Computed values

- aqueous cleavage of the Sn-O bond of Sn(CH3)(OH)2-OSn(OH)2CH3 (a cluster model of a tin-oxo resist) by HF2⁻, 3 further explicit waters, etchant at 1 mol/L, a path on which the metal first binds the new group: PBE0-D3(BJ)/SMD//B3LYP-D4 (remark: this method missed its lab check; in ωB97M-V/SMD it lies below a neighboring minimum, so is no barrier from that side; includes the metal's uptake of water; the metal may hold too few waters; forms with a further bridge, which can be much lower, were left out) Gibbs free energy difference ΔG at 25 °C of transition state 1 (Sn-F formation accompanied by H transfer) with respect to the sum of the isolated reactants 11.5 kJ mol⁻¹
- amorphous mixed oxide of indium, gallium and zinc in the atomic proportions 5:1:3, O atom (bonded to 2 In, 1 Ga and 1 Zn; 3.82 Å from the defect) at an O vacancy (charge +2; the missing O was bonded to 3 In and 1 Zn; nearest metals In at 2.3 Å, In at 2.3 Å, Zn at 2.6 Å, In at 2.6 Å and In at 3.7 Å): r2SCAN meta-GGA (remark: not checked against measurements; a learned potential made the glass; without the cell's charged background, about 0.2 eV higher per unit of positive charge; with the core hole its sign may differ) initial-state O 1s core-level shift (CLS) from the mean O binding energy in the defect-free film 0.62 eV, O 1s BE shift (initial state only, same atom, defective minus pristine) -0.01 eV
- the gas-phase reaction AlClF2 → AlClF + F: CCSD(T)//PBE0-D3(BJ) (remark: not checked against measurements) molar reaction enthalpy at 298 K 646.5 kJ mol⁻¹
- freestanding ZrO2 membrane with (-101) faces and 8 cation layers, derived from the monoclinic P21/c polymorph, 1×2 cell, bare: one-shot HSE06 on r²SCAN+rVV10 orbitals and geometries (remark: not checked against measurements; the k-mesh can miss a band edge) electron affinity (EA) based on the bulk conduction band edge, averaged over the top and bottom surfaces 2.09 eV
- vacant Al site on the Al/Zr-terminated (111) facet of ZrAl (structure type CrB), ideal cut, lowest-energy termination: RPBE (remark: not checked against measurements; uses lower magnetic states in which it wasn't relaxed) effective formation energy for the stoichiometric composition of the bulk at 300 °C, relative to that bulk 0.73 eV
- free-standing (001)-cut membrane of rutile-structured TiO2 (P42/mnm) comprising 10 cationic layers, 2×2 cell, with 4 HCl taken up on each face per 84 Å² cell: r²SCAN+rVV10 (remark: not checked against measurements; sensitive to the arrangement of H; the k-mesh can miss a band edge) IP (average of both sides) 8.02 eV, electron affinity referenced to the mean vacuum level of the two surfaces 5.63 eV, computed band-gap energy (counting any surface states) 2.4 eV
- 4H-SiC (P63mc) with In on 6.25% of the C sites (3.0×10²¹ cm⁻³), periodic array of neutral dopants, site beside 4 Si (hexagonal), at the undoped r2SCAN lattice, site symmetry 3m, no spin-orbit coupling: LAK on r²SCAN geometries (remark: not checked against measurements; another form is close in energy, and other methods may prefer it) computed mean energy of the second-lowest minority-spin impurity band in the gap (above the valence band edge) 1.85 eV, computed bottom of the second-lowest minority-spin impurity band in the gap (above the valence band edge) 1.43 eV, computed top of the second-lowest minority-spin impurity band in the gap (above the valence band edge) 2.15 eV, filling of the second-lowest minority-spin impurity band in the gap 100 %, share on In of the second-lowest minority-spin impurity band in the gap 32 %, contribution of the neighbors of In to the second-lowest minority-spin impurity band in the gap 26 %
- gas-phase dissociative electron attachment e⁻ + Ti(NMe2)4 → Ti(NMe2)3 + NMe2⁻: B2GP-PLYP-D3(BJ)//ωB97X-D3(BJ) (remark: not checked against measurements) thermodynamic threshold energy at 0 K 3.17 eV
- Lu-doped wurtzite Ga0.75Sc0.25N with Lu on 16.7% of cation sites, stress-free, one quasi-random Ga28Sc12Lu8N48 cell: r²SCAN+rVV10 mass density ρ 6.193 g cm⁻³, effective polar phonon wavenumber perpendicular to c 521 cm-1, effective IR-active phonon frequency for E ∥ c 423 cm-1
- underdense amorphous InGaZnO4 of density 4.75 g/cm³, Ga atom (bonded to 5 O; 3.44 Å from the defect) at an O vacancy (charge +2; the missing O was bonded to 1 In, 1 Ga and 2 Zn; nearest metals Zn at 2.0 Å, Ga at 2.1 Å, Zn at 2.1 Å, In at 2.9 Å and Zn at 3.1 Å): HSE06 on r²SCAN geometries (remark: such values missed their lab check; a learned potential made the glass) quadrupole interaction constant C_Q of the ⁷¹Ga nucleus 18.4 MHz
- amorphous Al2O3 with 7.2 F per nm², F atom (bonded to W, and to Al of the surface; one of 3 alike) of intact adsorbed WF6, coverage 0.90 per nm²: HSE06 ΔSCF on r²SCAN+rVV10 geometries (remark: its lab check passed, but had no case like this; one small patch, and a learned potential made the glass; the surface is metastable, as it has a lower form; a bond of the surface opens) fluorine 1s ionisation energy referred to the adsorbate-free surface's vacuum level after calibration against a single measured line 692.65 eV
- bare RuAl(110), C atom (bonded to 2 H, C and Zn, and to Ru of the surface; one of 2 alike) of intact adsorbed ZnEt2, coverage 1.00 per nm²: r²SCAN ΔSCF on r²SCAN+rVV10 geometries (remark: not checked against measurements; at best metastable, as a reacted form is lower) core-level C 1s binding-energy shift (relative to C bonded to 2 H, C and Zn in gaseous ZnEt2, after adding the adsorbate-free surface's work function) -1.09 eV, initial-state part of the C 1s shift (relative to C bonded to 2 H, C and Zn in gaseous ZnEt2, after adding the adsorbate-free surface's work function) 1.63 eV, final-state (screening) part of the C 1s shift (relative to C bonded to 2 H, C and Zn in gaseous ZnEt2, after adding the adsorbate-free surface's work function) -2.72 eV
- trimethylindium (TMI) on pristine In0.5Ga0.5As(110), coverage 0.69 per nm², intact: r²SCAN+rVV10 (remark: partly dissociated, with a bond stretched by over 18%; the alloy is an ordered stand-in) shortest bond from adsorbate In to surface As 2.68 angstrom, shortest bond from adsorbate C to surface Ga 2.02 angstrom, largest change in d(In–C) from the free to the adsorbed molecule 0.539 angstrom
- wurtzite GaN (P6_3mc, No. 186), iridium interstitial (Ir_{i}), net spin 1 μB at charge +2 and 0 μB at charge +1: HISS (remark: one charge is never the lowest (negative U); this method missed its lab check) (+2/+1) level relative to the valence band maximum 1.29 eV, (+2/+1) level's depth below the conduction band minimum 2.77 eV
- Ir (Fm-3m, No. 225), under a constant hydrostatic pressure of 4 GPa, in tension along [100], other stresses relaxed, stress and strain counted from the hydrostatic state: r2SCAN meta-GGA (remark: past the first instability in r2SCAN) transverse strain along [010] at 27.5% tensile strain -5.6 %, transverse strain along [010] at 30% tensile strain -5.9 %, transverse strain along [010] at 32.5% tensile strain -6.3 %
- the gas-phase dissociation Si(vinyl)2⁻ → Si(vinyl)⁻ + C2H3: ωB97M-V//ωB97X-D3(BJ) (remark: not checked against measurements) 0 K dissociation energy 3.59 eV
- amorphous In-Ga-Zn oxide (In:Ga:Zn = 3:1:1), O atom (bonded to 2 In and 2 Zn; 2.65 Å from the defect) at an O vacancy (charge 0; the missing O was bonded to 2 In and 1 Zn; nearest metals In at 1.7 Å, Zn at 1.8 Å, In at 1.9 Å, In at 3.3 Å and Zn at 3.3 Å): r2SCAN meta-GGA (remark: not checked against measurements; a learned potential made the glass; it may ionize in a larger cell; includes a lasting rearrangement of the glass; with the core hole its sign may differ) initial-state O 1s core-level shift (CLS) from the mean O binding energy in the defect-free film -0.06 eV, O 1s BE shift (initial state only, same atom, defective minus pristine) 0.08 eV
- 2nd TS for Ge-Si cleavage with OH⁻(aq) as the etching species and the GeH(GeH3)2-SiH3 cluster standing in for SiGe, 3 further explicit waters, etchant at 1 mol/L, direct path with no adduct; at this point: H transfer: B3LYP-D4/C-PCM d(Ge–Si) for the bond to the leaving group 4.125 angstrom, imaginary frequency magnitude 1218 cm-1
- a Si dangling bond (backed by two O and one Si) near the interface of SiO2 on Si(110), 1.4 Å into the amorphous SiO2 from interface 1, total charge 0, reaction: Si• + NH3 → Si-NH2 + H: HISS (remark: one path at one site in one model; the released atom ends up bonded, not free; an end point may not be fully relaxed; more than one step, with one saddle converged; the path dips below its end; not checked against measurements) activation energy for the reverse reaction, E_a,r 0.64 eV
- the reaction Ru(cyclo[CCH2CH2CHCHCH2CH2CH])* → Ru* + cyclo[CCH2CH2CHCHCH2CH2CH]* on Ru(0001): optB88-vdW//rev-vdW-DF2 (remark: this method puts whole depositions too far uphill) reaction energy E_rxn, non-interacting separate adsorbates 0.08 eV
- gas-phase reaction BiCl3 + H2O → BiCl2(OH) + HCl: CCSD(T)//PBE0-D3(BJ) (remark: not checked against measurements) enthalpy change of the reaction at 298 K 54.7 kJ mol⁻¹
- OH-terminated α-cristobalite SiO2(101) bearing 4.9 single Si–OH groups per square nanometer, surface O atom (bonded to H and Si, and to Hf of the adsorbate; donating an H bond to O; 0.1 Å below the adsorbate-free surface's top heavy atom) beside the adsorbed product of the step O-HfCl3* + H2O2 → O-HfCl2(OOH)* + HCl (earlier: HfCl4 binds at O-H and loses Cl as HCl), coverage 0.61 per nm²: PBEsol ΔSCF on r²SCAN+rVV10 geometries (remark: its lab check passed, but had no case like this; the product may have lower forms) oxygen 1s ionisation energy referred to the adsorbate-free surface's vacuum level after calibration against a single measured line 539.33 eV, O 1s binding energy shift relative to the substrate peak 1.39 eV
- initially bare Al(111), after adsorbing 7.3 I per nm², removal of one surface atom as AlI3(g), 0.83 nm² cell: RPBE//r²SCAN+rVV10 (remark: not checked against measurements; a rebuilt layer, which a real surface needn't reach; an upper bound) E_removal (easiest site found, any ligands from the surface) 0.21 eV
- e + In(CF3)3 → CF3 + In(CF3)2+ + 2e (dissociative ionization, gas phase): PBE0-D3(BJ)//ωB97X-D3(BJ) (remark: not checked against measurements) thermodynamic threshold energy at 0 K 9.81 eV